Relaxed structures from a DFT study of the reaction NH2* → NH* + H* (decomposition of an adsorbed fragment; the group's H moves to a surface Ge atom that is two bonds from its site, and its N atom bonds to a surface Ge atom that is bonded to its site) at neighbouring atoms of two dimers in one row (Ge-NH2 and Ge-H) on otherwise clean Ge(001)-2×1

They can include metastable forms and reference structures, such as a clean host or a free molecule. Learned potentials proposed many of the starting structures, and made any amorphous part.

A slab (Ge112H35N), relaxed in r2SCAN+rVV10 with the first 64 atoms held:
148
Lattice="16.001 0 0 0 16.001 0 0 0 25" pbc="T T F"
H 2 0.829 6
H 6 0.829 6
H 10.001 0.829 6
H 14.001 0.829 6
H 2 3.171 6
H 6 3.171 6
H 10.001 3.171 6
H 14.001 3.171 6
H 2 4.829 6
H 6 4.829 6
H 10.001 4.829 6
H 14.001 4.829 6
H 2 7.171 6
H 6 7.171 6
H 10.001 7.171 6
H 14.001 7.171 6
H 2 8.83 6
H 6 8.83 6
H 10.001 8.83 6
H 14.001 8.83 6
H 2 11.172 6
H 6 11.172 6
H 10.001 11.172 6
H 14.001 11.172 6
H 2 12.83 6
H 6 12.83 6
H 10.001 12.83 6
H 14.001 12.83 6
H 2 15.172 6
H 6 15.172 6
H 10.001 15.172 6
H 14.001 15.172 6
Ge 2 2 7
Ge 6 2 7
Ge 10.001 2 7
Ge 14.001 2 7
Ge 2 6 7
Ge 6 6 7
Ge 10.001 6 7
Ge 14.001 6 7
Ge 2 10.001 7
Ge 6 10.001 7
Ge 10.001 10.001 7
Ge 14.001 10.001 7
Ge 2 14.001 7
Ge 6 14.001 7
Ge 10.001 14.001 7
Ge 14.001 14.001 7
Ge 0 2 8.414
Ge 4 2 8.414
Ge 8.001 2 8.414
Ge 12.001 2 8.414
Ge 0 6 8.414
Ge 4 6 8.414
Ge 8.001 6 8.414
Ge 12.001 6 8.414
Ge 0 10.001 8.414
Ge 4 10.001 8.414
Ge 8.001 10.001 8.414
Ge 12.001 10.001 8.414
Ge 0 14.001 8.414
Ge 4 14.001 8.414
Ge 8.001 14.001 8.414
Ge 12.001 14.001 8.414
Ge 4.056 0.003 9.818
Ge 7.982 -0.001 9.821
Ge 12.062 0 9.822
Ge 15.987 0.002 9.821
Ge 4.016 4.001 9.828
Ge 7.942 4 9.828
Ge 12.009 3.996 9.827
Ge 15.934 4.001 9.824
Ge 4.066 7.998 9.822
Ge 7.992 8.004 9.832
Ge 12.059 8.002 9.827
Ge 15.989 7.999 9.824
Ge 4.014 12 9.824
Ge 7.944 12 9.821
Ge 12.021 12.001 9.819
Ge 15.94 12 9.822
Ge 2.029 0.003 11.143
Ge 10.029 0.006 11.14
Ge 1.965 4.003 11.142
Ge 2.035 7.999 11.142
Ge 1.969 12 11.144
Ge 9.981 11.978 11.137
Ge 9.971 4.01 11.156
Ge 10.038 7.989 11.165
Ge 6.02 0.014 11.318
Ge 14.031 0.009 11.324
Ge 5.974 4.015 11.335
Ge 13.967 4.006 11.329
Ge 6.026 7.988 11.329
Ge 14.031 7.991 11.324
Ge 5.976 11.992 11.324
Ge 13.973 11.995 11.328
Ge 1.995 2.002 12.532
Ge 10.001 1.994 12.542
Ge 1.997 6.001 12.535
Ge 1.997 10 12.533
Ge 9.969 10.007 12.545
Ge 1.996 14.002 12.529
Ge 9.998 13.987 12.5
Ge 9.965 5.992 12.553
Ge 5.991 2.009 12.787
Ge 13.995 2.006 12.79
Ge 6.03 6.002 12.817
Ge 13.977 5.999 12.798
Ge 5.991 9.992 12.782
Ge 14 9.989 12.782
Ge 5.963 14.009 12.758
Ge 14.012 14.007 12.774
Ge 3.907 1.879 14.127
Ge 11.91 1.894 14.136
Ge 0.081 2.132 14.127
Ge 8.069 2.179 14.136
Ge 0.075 5.868 14.123
Ge 3.92 6.134 14.121
Ge 11.889 6.149 14.133
Ge 11.916 9.803 14.118
Ge 3.911 9.868 14.127
Ge 8.079 9.937 14.102
Ge 0.083 10.122 14.123
Ge 0.086 13.873 14.124
Ge 8.061 14.006 14.057
Ge 3.901 14.134 14.131
Ge 11.916 14.156 14.089
Ge 8.121 5.961 14.154
Ge 0.982 0.004 14.912
Ge 9.008 0.079 14.929
Ge 3.01 4.011 14.911
Ge 10.987 4.023 14.91
Ge 0.98 7.992 14.916
Ge 3.011 11.997 14.911
Ge 11.2 11.981 14.9
Ge 8.728 11.989 15.274
Ge 8.846 7.987 15.403
Ge 3.373 0.008 15.742
Ge 11.402 0.004 15.737
Ge 0.619 4.003 15.74
Ge 8.609 4.046 15.725
Ge 3.372 7.997 15.737
Ge 0.617 11.997 15.735
Ge 11.394 7.99 15.784
H 8.397 12.051 16.772
H 7.117 8.017 17.14
N 8.115 8.19 17.102
H 8.562 7.593 17.788

A slab (Ge112H37N), relaxed in r2SCAN+rVV10 with the first 64 atoms held:
150
Lattice="16.001 0 0 0 16.001 0 0 0 25" pbc="T T F"
H 2 0.829 6
H 6 0.829 6
H 10.001 0.829 6
H 14.001 0.829 6
H 2 3.171 6
H 6 3.171 6
H 10.001 3.171 6
H 14.001 3.171 6
H 2 4.829 6
H 6 4.829 6
H 10.001 4.829 6
H 14.001 4.829 6
H 2 7.171 6
H 6 7.171 6
H 10.001 7.171 6
H 14.001 7.171 6
H 2 8.83 6
H 6 8.83 6
H 10.001 8.83 6
H 14.001 8.83 6
H 2 11.172 6
H 6 11.172 6
H 10.001 11.172 6
H 14.001 11.172 6
H 2 12.83 6
H 6 12.83 6
H 10.001 12.83 6
H 14.001 12.83 6
H 2 15.172 6
H 6 15.172 6
H 10.001 15.172 6
H 14.001 15.172 6
Ge 2 2 7
Ge 6 2 7
Ge 10.001 2 7
Ge 14.001 2 7
Ge 2 6 7
Ge 6 6 7
Ge 10.001 6 7
Ge 14.001 6 7
Ge 2 10.001 7
Ge 6 10.001 7
Ge 10.001 10.001 7
Ge 14.001 10.001 7
Ge 2 14.001 7
Ge 6 14.001 7
Ge 10.001 14.001 7
Ge 14.001 14.001 7
Ge 0 2 8.414
Ge 4 2 8.414
Ge 8.001 2 8.414
Ge 12.001 2 8.414
Ge 0 6 8.414
Ge 4 6 8.414
Ge 8.001 6 8.414
Ge 12.001 6 8.414
Ge 0 10.001 8.414
Ge 4 10.001 8.414
Ge 8.001 10.001 8.414
Ge 12.001 10.001 8.414
Ge 0 14.001 8.414
Ge 4 14.001 8.414
Ge 8.001 14.001 8.414
Ge 12.001 14.001 8.414
Ge 4.059 0.001 9.822
Ge 7.988 0.004 9.822
Ge 12.058 0.001 9.826
Ge 15.981 0 9.829
Ge 4.019 3.999 9.826
Ge 7.944 3.999 9.825
Ge 12.013 3.997 9.822
Ge 15.942 3.999 9.821
Ge 4.062 7.999 9.823
Ge 7.982 7.999 9.819
Ge 12.048 8.001 9.823
Ge 15.984 8.001 9.827
Ge 4.016 12.001 9.825
Ge 7.955 12.001 9.822
Ge 12.02 12.002 9.82
Ge 15.939 12.002 9.823
Ge 2.029 0 11.144
Ge 1.97 3.999 11.143
Ge 9.976 4.005 11.15
Ge 2.031 8.001 11.144
Ge 10.016 8.004 11.144
Ge 1.97 12.003 11.145
Ge 9.986 11.996 11.145
Ge 10.025 0 11.15
Ge 6.028 0.007 11.322
Ge 5.977 4.005 11.332
Ge 13.974 3.994 11.322
Ge 6.028 7.991 11.327
Ge 14.018 8.006 11.325
Ge 5.984 11.997 11.319
Ge 13.974 12.008 11.329
Ge 14.022 15.994 11.338
Ge 1.999 2 12.533
Ge 9.997 2.003 12.546
Ge 2.003 5.999 12.531
Ge 9.964 6.001 12.517
Ge 2.002 10.002 12.533
Ge 10.003 9.999 12.513
Ge 2 14.003 12.535
Ge 10.037 14.003 12.514
Ge 5.999 2.001 12.791
Ge 14.001 2 12.793
Ge 6.022 5.995 12.801
Ge 14.015 5.997 12.773
Ge 6.002 10.001 12.777
Ge 14.002 10.003 12.787
Ge 5.989 14.003 12.771
Ge 13.982 14 12.81
Ge 3.912 1.873 14.127
Ge 11.917 1.856 14.143
Ge 0.088 2.127 14.13
Ge 8.079 2.144 14.146
Ge 0.091 5.868 14.129
Ge 8.119 5.914 14.125
Ge 11.907 6.024 14.067
Ge 3.923 6.129 14.119
Ge 3.92 9.874 14.124
Ge 8.114 10.007 14.065
Ge 11.885 10.004 14.073
Ge 0.088 10.132 14.129
Ge 0.082 13.869 14.127
Ge 8.099 13.976 14.065
Ge 3.915 14.134 14.13
Ge 11.875 14.09 14.126
Ge 9.038 0.048 14.94
Ge 3.017 4.005 14.913
Ge 10.96 3.953 14.941
Ge 0.99 8.001 14.911
Ge 3.019 12.002 14.913
Ge 0.986 15.996 14.917
Ge 8.719 7.992 15.326
Ge 11.218 8.007 15.332
Ge 8.788 11.994 15.336
Ge 11.281 12.026 15.32
Ge 3.38 0.004 15.743
Ge 0.626 3.998 15.743
Ge 8.577 4.029 15.739
Ge 3.381 7.998 15.731
Ge 0.628 12.002 15.741
Ge 11.42 15.974 15.742
H 11.76 7.983 16.771
H 8.221 12.025 16.763
H 11.779 11.991 16.775
N 8.19 8.203 17.094
H 7.191 8.363 17.175
H 8.414 7.393 17.662

A slab (Ge112H35N), relaxed in r2SCAN+rVV10 with the first 64 atoms held:
148
Lattice="16.001 0 0 0 16.001 0 0 0 25" pbc="T T F"
H 2 0.829 6
H 6 0.829 6
H 10.001 0.829 6
H 14.001 0.829 6
H 2 3.171 6
H 6 3.171 6
H 10.001 3.171 6
H 14.001 3.171 6
H 2 4.829 6
H 6 4.829 6
H 10.001 4.829 6
H 14.001 4.829 6
H 2 7.171 6
H 6 7.171 6
H 10.001 7.171 6
H 14.001 7.171 6
H 2 8.83 6
H 6 8.83 6
H 10.001 8.83 6
H 14.001 8.83 6
H 2 11.172 6
H 6 11.172 6
H 10.001 11.172 6
H 14.001 11.172 6
H 2 12.83 6
H 6 12.83 6
H 10.001 12.83 6
H 14.001 12.83 6
H 2 15.172 6
H 6 15.172 6
H 10.001 15.172 6
H 14.001 15.172 6
Ge 2 2 7
Ge 6 2 7
Ge 10.001 2 7
Ge 14.001 2 7
Ge 2 6 7
Ge 6 6 7
Ge 10.001 6 7
Ge 14.001 6 7
Ge 2 10.001 7
Ge 6 10.001 7
Ge 10.001 10.001 7
Ge 14.001 10.001 7
Ge 2 14.001 7
Ge 6 14.001 7
Ge 10.001 14.001 7
Ge 14.001 14.001 7
Ge 0 2 8.414
Ge 4 2 8.414
Ge 8.001 2 8.414
Ge 12.001 2 8.414
Ge 0 6 8.414
Ge 4 6 8.414
Ge 8.001 6 8.414
Ge 12.001 6 8.414
Ge 0 10.001 8.414
Ge 4 10.001 8.414
Ge 8.001 10.001 8.414
Ge 12.001 10.001 8.414
Ge 0 14.001 8.414
Ge 4 14.001 8.414
Ge 8.001 14.001 8.414
Ge 12.001 14.001 8.414
Ge 4.055 0.002 9.818
Ge 7.982 -0.001 9.822
Ge 12.063 0 9.822
Ge 15.987 0.002 9.821
Ge 4.016 4.001 9.828
Ge 7.942 4 9.828
Ge 12.011 3.996 9.826
Ge 15.936 4 9.824
Ge 4.065 7.998 9.822
Ge 7.991 8.005 9.832
Ge 12.06 8.002 9.827
Ge 15.99 7.999 9.824
Ge 4.013 12 9.824
Ge 7.942 12 9.821
Ge 12.022 12.001 9.82
Ge 15.94 12 9.822
Ge 2.028 0.001 11.144
Ge 10.028 0.009 11.141
Ge 1.966 4.001 11.144
Ge 2.035 7.998 11.143
Ge 1.969 11.998 11.145
Ge 9.98 11.982 11.135
Ge 9.973 4.011 11.153
Ge 10.039 7.992 11.164
Ge 6.019 0.014 11.318
Ge 14.032 0.009 11.324
Ge 5.974 4.014 11.335
Ge 13.968 4.005 11.329
Ge 6.025 7.988 11.329
Ge 14.032 7.99 11.324
Ge 5.975 11.992 11.324
Ge 13.974 11.995 11.328
Ge 1.995 2 12.534
Ge 10 1.997 12.54
Ge 1.996 6 12.537
Ge 9.964 5.994 12.548
Ge 1.998 9.998 12.535
Ge 9.967 10.011 12.542
Ge 1.996 14 12.53
Ge 9.994 13.99 12.5
Ge 5.99 2.007 12.788
Ge 13.997 2.005 12.79
Ge 6.028 6.002 12.818
Ge 13.98 5.998 12.799
Ge 5.989 9.992 12.782
Ge 14.002 9.989 12.782
Ge 5.961 14.009 12.759
Ge 14.014 14.007 12.774
Ge 3.906 1.878 14.129
Ge 11.91 1.89 14.133
Ge 0.081 2.133 14.13
Ge 8.071 2.175 14.133
Ge 0.077 5.868 14.126
Ge 3.919 6.135 14.123
Ge 11.888 6.141 14.129
Ge 11.916 9.802 14.113
Ge 3.911 9.867 14.128
Ge 8.078 9.932 14.101
Ge 0.084 10.123 14.126
Ge 0.087 13.873 14.126
Ge 8.057 14.005 14.06
Ge 3.9 14.134 14.133
Ge 11.918 14.153 14.09
Ge 8.123 5.954 14.151
Ge 0.982 0.004 14.915
Ge 9.009 0.076 14.93
Ge 3.01 4.011 14.914
Ge 10.984 4.016 14.911
Ge 0.982 7.993 14.92
Ge 3.013 11.996 14.913
Ge 11.195 11.978 14.893
Ge 8.724 11.985 15.273
Ge 8.845 7.979 15.399
Ge 3.373 0.007 15.745
Ge 11.404 0.001 15.738
Ge 0.621 4.003 15.743
Ge 8.606 4.041 15.725
Ge 3.375 7.998 15.742
Ge 0.62 11.997 15.737
Ge 11.392 7.986 15.774
H 8.399 12.048 16.772
N 8.115 8.172 17.099
H 7.135 7.92 17.159
H 8.62 7.637 17.796

A slab (Ge112H35N), relaxed in r2SCAN+rVV10 with the first 64 atoms held:
148
Lattice="16.001 0 0 0 16.001 0 0 0 25" pbc="T T F"
H 2 0.829 6
H 6 0.829 6
H 10.001 0.829 6
H 14.001 0.829 6
H 2 3.171 6
H 6 3.171 6
H 10.001 3.171 6
H 14.001 3.171 6
H 2 4.829 6
H 6 4.829 6
H 10.001 4.829 6
H 14.001 4.829 6
H 2 7.171 6
H 6 7.171 6
H 10.001 7.171 6
H 14.001 7.171 6
H 2 8.83 6
H 6 8.83 6
H 10.001 8.83 6
H 14.001 8.83 6
H 2 11.172 6
H 6 11.172 6
H 10.001 11.172 6
H 14.001 11.172 6
H 2 12.83 6
H 6 12.83 6
H 10.001 12.83 6
H 14.001 12.83 6
H 2 15.172 6
H 6 15.172 6
H 10.001 15.172 6
H 14.001 15.172 6
Ge 2 2 7
Ge 6 2 7
Ge 10.001 2 7
Ge 14.001 2 7
Ge 2 6 7
Ge 6 6 7
Ge 10.001 6 7
Ge 14.001 6 7
Ge 2 10.001 7
Ge 6 10.001 7
Ge 10.001 10.001 7
Ge 14.001 10.001 7
Ge 2 14.001 7
Ge 6 14.001 7
Ge 10.001 14.001 7
Ge 14.001 14.001 7
Ge 0 2 8.414
Ge 4 2 8.414
Ge 8.001 2 8.414
Ge 12.001 2 8.414
Ge 0 6 8.414
Ge 4 6 8.414
Ge 8.001 6 8.414
Ge 12.001 6 8.414
Ge 0 10.001 8.414
Ge 4 10.001 8.414
Ge 8.001 10.001 8.414
Ge 12.001 10.001 8.414
Ge 0 14.001 8.414
Ge 4 14.001 8.414
Ge 8.001 14.001 8.414
Ge 12.001 14.001 8.414
Ge 4.056 0.002 9.817
Ge 7.982 -0.001 9.821
Ge 12.062 0 9.822
Ge 15.987 0.002 9.821
Ge 4.016 4.001 9.828
Ge 7.942 4 9.828
Ge 12.01 3.996 9.826
Ge 15.935 4.001 9.824
Ge 4.066 7.999 9.822
Ge 7.992 8.004 9.832
Ge 12.059 8.002 9.827
Ge 15.989 8 9.824
Ge 4.014 12 9.824
Ge 7.943 12 9.821
Ge 12.021 12.001 9.819
Ge 15.939 12 9.822
Ge 2.029 0.003 11.143
Ge 10.028 0.007 11.14
Ge 1.966 4.002 11.142
Ge 2.035 7.997 11.142
Ge 1.969 11.998 11.144
Ge 9.981 11.979 11.137
Ge 9.972 4.01 11.155
Ge 10.038 7.988 11.165
Ge 6.02 0.015 11.317
Ge 14.031 0.01 11.324
Ge 5.974 4.015 11.335
Ge 13.967 4.006 11.329
Ge 6.027 7.987 11.329
Ge 14.031 7.99 11.324
Ge 5.976 11.992 11.324
Ge 13.973 11.996 11.328
Ge 1.996 2.001 12.533
Ge 10.001 1.995 12.541
Ge 1.998 6 12.536
Ge 1.997 9.998 12.532
Ge 9.969 10.007 12.544
Ge 1.996 14.001 12.528
Ge 9.997 13.989 12.499
Ge 9.965 5.991 12.555
Ge 5.991 2.009 12.787
Ge 13.995 2.006 12.79
Ge 6.03 6.002 12.818
Ge 13.978 5.999 12.799
Ge 5.99 9.991 12.781
Ge 13.999 9.989 12.782
Ge 5.962 14.01 12.757
Ge 14.012 14.007 12.774
Ge 3.907 1.88 14.127
Ge 11.908 1.897 14.135
Ge 0.081 2.134 14.128
Ge 8.07 2.178 14.134
Ge 0.077 5.869 14.123
Ge 3.92 6.134 14.121
Ge 11.89 6.15 14.135
Ge 11.915 9.803 14.118
Ge 3.91 9.867 14.126
Ge 8.079 9.936 14.099
Ge 0.083 10.123 14.123
Ge 0.087 13.875 14.123
Ge 8.059 14.007 14.056
Ge 3.901 14.135 14.13
Ge 11.916 14.158 14.089
Ge 8.12 5.959 14.154
Ge 0.982 0.006 14.912
Ge 9.006 0.078 14.931
Ge 3.011 4.012 14.914
Ge 10.987 4.026 14.913
Ge 0.981 7.994 14.917
Ge 3.011 11.998 14.908
Ge 11.196 11.981 14.892
Ge 8.726 11.988 15.271
Ge 8.844 7.988 15.402
Ge 3.373 0.009 15.743
Ge 11.4 0.006 15.737
Ge 0.62 4.004 15.74
Ge 8.609 4.045 15.726
Ge 3.374 7.997 15.738
Ge 0.619 11.999 15.733
Ge 11.391 7.99 15.786
H 8.395 12.051 16.768
H 7.1 8.085 17.116
N 8.107 8.2 17.097
H 8.505 7.559 17.774

A slab (Ge112H37N), relaxed in r2SCAN+rVV10 with the first 64 atoms held:
150
Lattice="16.001 0 0 0 16.001 0 0 0 25" pbc="T T F"
H 2 0.829 6
H 6 0.829 6
H 10.001 0.829 6
H 14.001 0.829 6
H 2 3.171 6
H 6 3.171 6
H 10.001 3.171 6
H 14.001 3.171 6
H 2 4.829 6
H 6 4.829 6
H 10.001 4.829 6
H 14.001 4.829 6
H 2 7.171 6
H 6 7.171 6
H 10.001 7.171 6
H 14.001 7.171 6
H 2 8.83 6
H 6 8.83 6
H 10.001 8.83 6
H 14.001 8.83 6
H 2 11.172 6
H 6 11.172 6
H 10.001 11.172 6
H 14.001 11.172 6
H 2 12.83 6
H 6 12.83 6
H 10.001 12.83 6
H 14.001 12.83 6
H 2 15.172 6
H 6 15.172 6
H 10.001 15.172 6
H 14.001 15.172 6
Ge 2 2 7
Ge 6 2 7
Ge 10.001 2 7
Ge 14.001 2 7
Ge 2 6 7
Ge 6 6 7
Ge 10.001 6 7
Ge 14.001 6 7
Ge 2 10.001 7
Ge 6 10.001 7
Ge 10.001 10.001 7
Ge 14.001 10.001 7
Ge 2 14.001 7
Ge 6 14.001 7
Ge 10.001 14.001 7
Ge 14.001 14.001 7
Ge 0 2 8.414
Ge 4 2 8.414
Ge 8.001 2 8.414
Ge 12.001 2 8.414
Ge 0 6 8.414
Ge 4 6 8.414
Ge 8.001 6 8.414
Ge 12.001 6 8.414
Ge 0 10.001 8.414
Ge 4 10.001 8.414
Ge 8.001 10.001 8.414
Ge 12.001 10.001 8.414
Ge 0 14.001 8.414
Ge 4 14.001 8.414
Ge 8.001 14.001 8.414
Ge 12.001 14.001 8.414
Ge 4.054 -0.001 9.817
Ge 7.988 -0.001 9.813
Ge 12.066 0 9.816
Ge 15.984 0.002 9.824
Ge 3.991 3.992 9.815
Ge 7.957 3.999 9.822
Ge 12.003 4.003 9.828
Ge 15.924 4.001 9.826
Ge 4.06 8.001 9.832
Ge 7.985 8.001 9.823
Ge 12.037 8 9.839
Ge 15.972 8.001 9.829
Ge 4.024 11.999 9.83
Ge 7.962 12 9.823
Ge 12.036 12.006 9.815
Ge 15.949 12.002 9.823
Ge 10.028 0.012 11.124
Ge 1.953 3.997 11.147
Ge 2.022 8 11.144
Ge 1.978 11.998 11.149
Ge 10.001 12.021 11.134
Ge 2.03 15.999 11.144
Ge 9.972 4.039 11.176
Ge 9.999 8.021 11.176
Ge 14.03 0.008 11.33
Ge 5.963 3.956 11.282
Ge 13.958 4.01 11.339
Ge 6.039 7.975 11.338
Ge 14.012 8.005 11.34
Ge 5.997 11.982 11.328
Ge 13.988 12.011 11.328
Ge 6.026 15.983 11.305
Ge 1.999 1.996 12.539
Ge 10.06 2 12.497
Ge 1.972 6.001 12.531
Ge 2.012 9.996 12.54
Ge 10.077 10.04 12.516
Ge 2.013 14 12.535
Ge 10.069 14.029 12.503
Ge 9.972 6.04 12.576
Ge 5.942 5.923 12.742
Ge 5.985 1.972 12.767
Ge 13.989 2.003 12.794
Ge 13.952 6.011 12.813
Ge 6.012 9.986 12.808
Ge 14.007 10.015 12.788
Ge 5.995 13.994 12.776
Ge 14.006 14.014 12.789
Ge 8.116 1.965 14.034
Ge 3.915 1.855 14.137
Ge 11.896 1.917 14.116
Ge 0.078 2.125 14.129
Ge 8.016 5.738 14.062
Ge 0.059 5.87 14.132
Ge 3.886 6.106 14.118
Ge 11.837 6.084 14.143
Ge 3.92 9.858 14.146
Ge 11.928 9.942 14.121
Ge 0.092 10.133 14.128
Ge 8.163 10.204 14.058
Ge 0.095 13.872 14.122
Ge 8.121 14.007 14.053
Ge 3.92 14.121 14.136
Ge 11.916 14.114 14.112
Ge 0.988 -0.001 14.917
Ge 2.996 3.979 14.917
Ge 0.971 7.996 14.922
Ge 3.02 11.991 14.926
Ge 9.147 15.991 14.937
Ge 9.196 8.344 15.217
Ge 11.311 3.978 15.309
H 6.968 7.539 15.32
Ge 11.377 12.038 15.296
Ge 8.886 12.116 15.348
Ge 8.824 3.859 15.357
N 7.881 7.092 15.376
Ge 11.519 0.011 15.731
Ge 0.609 3.995 15.743
Ge 3.372 7.977 15.744
Ge 11.591 8.039 15.741
Ge 0.629 12.004 15.741
Ge 3.382 15.99 15.752
H 8.204 3.882 16.76
H 11.792 3.974 16.771
H 11.85 12.044 16.761
H 8.269 12.084 16.755

A slab (Ge112H35N), relaxed in r2SCAN+rVV10 with the first 64 atoms held:
148
Lattice="16.001 0 0 0 16.001 0 0 0 25" pbc="T T F"
H 2 0.829 6
H 6 0.829 6
H 10.001 0.829 6
H 14.001 0.829 6
H 2 3.171 6
H 6 3.171 6
H 10.001 3.171 6
H 14.001 3.171 6
H 2 4.829 6
H 6 4.829 6
H 10.001 4.829 6
H 14.001 4.829 6
H 2 7.171 6
H 6 7.171 6
H 10.001 7.171 6
H 14.001 7.171 6
H 2 8.83 6
H 6 8.83 6
H 10.001 8.83 6
H 14.001 8.83 6
H 2 11.172 6
H 6 11.172 6
H 10.001 11.172 6
H 14.001 11.172 6
H 2 12.83 6
H 6 12.83 6
H 10.001 12.83 6
H 14.001 12.83 6
H 2 15.172 6
H 6 15.172 6
H 10.001 15.172 6
H 14.001 15.172 6
Ge 2 2 7
Ge 6 2 7
Ge 10.001 2 7
Ge 14.001 2 7
Ge 2 6 7
Ge 6 6 7
Ge 10.001 6 7
Ge 14.001 6 7
Ge 2 10.001 7
Ge 6 10.001 7
Ge 10.001 10.001 7
Ge 14.001 10.001 7
Ge 2 14.001 7
Ge 6 14.001 7
Ge 10.001 14.001 7
Ge 14.001 14.001 7
Ge 0 2 8.414
Ge 4 2 8.414
Ge 8.001 2 8.414
Ge 12.001 2 8.414
Ge 0 6 8.414
Ge 4 6 8.414
Ge 8.001 6 8.414
Ge 12.001 6 8.414
Ge 0 10.001 8.414
Ge 4 10.001 8.414
Ge 8.001 10.001 8.414
Ge 12.001 10.001 8.414
Ge 0 14.001 8.414
Ge 4 14.001 8.414
Ge 8.001 14.001 8.414
Ge 12.001 14.001 8.414
Ge 4.053 -0.001 9.815
Ge 7.989 0 9.816
Ge 12.063 0 9.819
Ge 15.985 0.002 9.823
Ge 3.993 3.992 9.814
Ge 7.957 3.998 9.823
Ge 12.003 4.004 9.829
Ge 15.924 4.001 9.825
Ge 4.06 8 9.83
Ge 7.986 8.001 9.825
Ge 12.035 8 9.842
Ge 15.974 8.001 9.827
Ge 4.025 11.999 9.829
Ge 7.961 12.001 9.824
Ge 12.038 12.006 9.814
Ge 15.949 12.002 9.821
Ge 10.029 0.012 11.135
Ge 1.954 3.996 11.146
Ge 2.023 8 11.141
Ge 1.979 11.997 11.146
Ge 10.002 12.023 11.132
Ge 2.03 15.999 11.143
Ge 9.973 4.042 11.176
Ge 10 8.022 11.186
Ge 14.03 0.007 11.327
Ge 5.962 3.956 11.284
Ge 13.959 4.01 11.338
Ge 6.037 7.977 11.336
Ge 14.014 8.005 11.337
Ge 5.996 11.982 11.329
Ge 13.99 12.011 11.327
Ge 6.023 15.982 11.302
Ge 2 1.995 12.538
Ge 10.048 2.011 12.506
Ge 1.974 6.001 12.529
Ge 2.014 9.996 12.537
Ge 10.069 10.052 12.525
Ge 2.012 13.999 12.532
Ge 10.06 14.02 12.514
Ge 9.96 6.033 12.586
Ge 5.94 5.926 12.74
Ge 5.982 1.969 12.765
Ge 13.993 2.002 12.791
Ge 13.958 6.011 12.811
Ge 6.012 9.985 12.805
Ge 14.012 10.014 12.785
Ge 5.993 13.995 12.774
Ge 14.009 14.013 12.788
Ge 8.104 1.962 14.044
Ge 3.914 1.854 14.136
Ge 11.905 1.915 14.117
Ge 0.079 2.126 14.127
Ge 8.003 5.73 14.075
Ge 0.062 5.871 14.129
Ge 3.886 6.105 14.116
Ge 11.848 6.085 14.141
Ge 3.922 9.858 14.142
Ge 11.937 9.942 14.119
Ge 0.095 10.134 14.124
Ge 8.153 10.211 14.067
Ge 0.096 13.873 14.119
Ge 8.11 14.001 14.063
Ge 3.919 14.121 14.133
Ge 11.925 14.108 14.115
Ge 0.988 0 14.915
Ge 2.998 3.979 14.917
Ge 0.977 7.998 14.916
Ge 3.02 11.99 14.921
Ge 9.141 15.986 14.932
Ge 9.186 8.34 15.205
Ge 11.327 3.978 15.332
H 6.96 7.53 15.34
Ge 11.399 12.035 15.326
Ge 8.824 3.853 15.366
N 7.875 7.088 15.386
Ge 8.895 12.116 15.358
Ge 11.513 0.008 15.72
Ge 0.609 3.996 15.74
Ge 3.375 7.977 15.741
Ge 11.58 8.038 15.728
Ge 0.629 12.004 15.739
Ge 3.381 15.989 15.75
H 8.189 3.877 16.763
H 8.267 12.083 16.76
